Simulation summary

Crystal  Space group  Case  Theory  Remark  Adsorption energy ΔE_ads of COOH calculated with the BEEF-vdW functional [eV]  Adsorption energy ΔE_ads of HCOO calculated with the BEEF-vdW functional [eV]  BEEF-vdW adsorption energy difference (COOH minus HCOO) [eV]
nickel gallium carbide Ni5Ga2C  Cmm2, no. 35  (001) surface plane, slab: large  BEEF-vdW, on RPBE's structures  -  -0.84  -0.39  -0.45
gold arsenide Au2As3  C2/m, no. 12  (010) surface plane, slab: large  BEEF-vdW, on RPBE's structures  -  -0.44  -0.54  0.11
Ni-Au compound NiAu8  I4/mmm, no. 139  (301) surface plane, slab: large  BEEF-vdW, on RPBE's structures  relaxed again to a volume 9% larger than its try's  -0.35  -0.68  0.34